At the r2SCAN+rVV10 level, a neutral vacant niobium site (VNb) (site 4 of 4) in WNb4Se10 (Cm, no. 8) (45-atom supercell, elemental reference states) shows a defect formation energy of 4.99 eV. According to GGA-PBEsol, a neutral vacant iron site (VFe) in AlFe2Ti (P4/mmm, no. 123) (32-atom supercell, elemental reference states) has a defect formation energy of 1.83 eV. At the GGA-PBEsol level, a neutral platinum-on-copper antisite (PtCu) in CuPt4Nb5 (P4/mmm, no. 123) (40-atom supercell, elemental reference states) shows a defect formation energy of -1.56 eV. According to HSE, a neutral arsenic-on-aluminum antisite (AsAl) (site 2 of 2) in ordered AlAs0.25Sb0.75 (I-42m, no. 121) (32-atom supercell, elemental reference states) (remark: doubtful: it includes the strain energy of another functional's geometry) has a defect formation energy of 1.93 eV. At the GGA-PBEsol level, a neutral gold-on-gallium antisite (AuGa) (site 1 of 2) in Ga3AuSc4 (P4/mmm, no. 123) (32-atom supercell, elemental reference states) (remark: doubtful) shows a defect formation energy of -0.38 eV. According to HSE, neutral fluorine in an interstitial position (F_i) in ferroelectric NbLiO3 (40-atom supercell, elemental reference states) (remark: doubtful: it includes the strain energy of another functional's geometry) has a defect formation energy of 0.62 eV. According to HSE, a neutral vacant gold site (VAu) in AuPd2RhMg4 (R-3m, no. 166) (32-atom supercell, elemental reference states) (remark: doubtful: it includes the strain energy of another functional's geometry) has a defect formation energy of 1.23 eV. According to r2SCAN-L, neutral interstitial nitrogen (N_i) in Rh2LaSrN2 (P-4m2, no. 115) (24-atom supercell, elemental reference states) (remark: doubtful: it includes the strain energy of another functional's geometry) has a defect formation energy of 1.02 eV.